Calculated properties

1. B in place of one N atom in the top plane of the TiN(100) surface: RPBE on rescaled rev-vdW-DF2 geometries (remark: the same calculation in rev-vdW-DF2 missed its lab check on pure metals) substitution energy (B taken from gaseous BH3 minus 3/2 H2, N returned to gaseous NH3 minus 3/2 H2) 0.40 eV, segregation energy (from the like site 4.3 Å deep, negative if this site is favored) 0.10 eV
2. bimolecular gas-phase addition step CH3OH + RuO4 → RuO2(OHCH2O)(OH): transition-state theory with Eckart tunneling on ωB97M-V//ωB97X-D3(BJ) (remark: not checked against measurements; spin-contaminated; may be far slower at low pressure) log10 of the rate constant in cm³ molecule⁻¹ s⁻¹ (100 °C, high-pressure limit) -22.6, log10 of the rate constant in cm³ molecule⁻¹ s⁻¹ (200 °C, high-pressure limit) -20.6, log10 of the rate constant in cm³ molecule⁻¹ s⁻¹ (300 °C, high-pressure limit) -19.2, log10 of the rate constant in cm³ molecule⁻¹ s⁻¹ (400 °C, high-pressure limit) -18.2